DFT results

DD-PBE0 on HSE06 geometries gives Ta at the Si position in beta-trisilicon tetranitride [P6₃/m, No. 176] (charge 0, spin 1/2, about Cs symmetry, nucleus: N with 2 Si at 1.72 Å and 1 Ta at 2.01 Å, 2.01 Å from the atom with the most spin) an isotropic part of the nitrogen-14 hyperfine tensor of -1.45 MHz, a ¹⁴N anisotropic hyperfine constant b (A∥ = a + 2b) of 2.13 MHz, a ¹⁴N nuclear quadrupole coupling constant of -1.66 MHz and a net spin within the atom's Voronoi cell of 0.050 electrons.